Simulation summary

HSE06 with spin–orbit coupling gives GaAs0.375Sb0.625/In0.25Al0.75As on In0.28Ga0.72As(001) an electron barrier from GaAs0.375Sb0.625 into In0.25Al0.75As of 0.155 eV, a hole barrier from GaAs0.375Sb0.625 into In0.25Al0.75As of 1.06 eV, a calculated energy gap of GaAs0.375Sb0.625 of 0.708 eV and a calculated energy gap of In0.25Al0.75As of 1.93 eV. DFT (r2SCAN) predicts that Sr3Au/a-HfO2 (remark: a learned potential made the glass) has a metal work function after separation from the dielectric of 2.57 eV. r2SCAN+rVV10 with HSE06 band edges predicts that cubic ZnS(110) with a Mo3B2(110) overlayer (remark: this method failed a lab check: a barrier's change between two metals on one substrate) has an electron injection barrier of 0.886 eV and a hole injection barrier of 2.52 eV. r2SCAN+rVV10 predicts that ZrSe2(0001) on Si(111) has a shortest film–substrate distance of 2.37 Å.